Task: estimate the r²SCAN result for V3CoNi2 in P4/mmm.
Answer: absorption cross section per particle volume (C_abs/V) for a small sphere immersed in water, 400 to 700 nm 10 μm²/μm³ and absorption cross section per particle volume (C_abs/V) for a small sphere immersed in water, 700 to 1350 nm 3.8 μm²/μm³